{"compound": "gas-phase reaction Ni(CH2CHCH2)Cp → NiCp + CH2CHCH2", "method": "r²SCAN+rVV10//PBE0-D3(BJ)", "remark": "not checked against measurements", "Δ_rH(298 K) [kJ/mol]": 349.9}
{"compound": "the gas-phase ion-pair formation e⁻ + MoO(OH)2 → MoO(OH)⁺ + OH⁻ + e⁻", "method": "PBE0-D3(BJ)//ωB97X-D3(BJ)", "remark": "not checked against measurements; a ground state's spin is unsure", "minimum energy thermochemically required for the reaction at 0 K [eV]": 10.68}
{"compound": "wurtzite GaN alloyed with B at 8.33% of the cation sites", "system": "stress-free, one quasi-random Ga44B4N48 cell", "method": "r2SCAN", "remark": "the same calculation in r2SCAN+rVV10 missed its lab check", "ε_∞ perpendicular to c": 5.37, "ε_zz^∞ (z ∥ c)": 5.54}
{"compound": "the reaction Ru(C2H5)Cp(CO)2* → Ru(C2H4)Cp(CO)2* + H* on Ru(0001) precovered with 7.5 H per nm²", "system": "1.59 nm² cell", "method": "rev-vdW-DF2", "length of the breaking C-H bond in the transition state [Å]": 1.59, "ν_imag of the transition state (magnitude, slab frozen) [1/cm]": 819, "total net Bader charge of the adsorbed species in the TS geometry [e]": -0.87, "ZPE(TS) − ZPE(reactant state) [eV]": -0.19}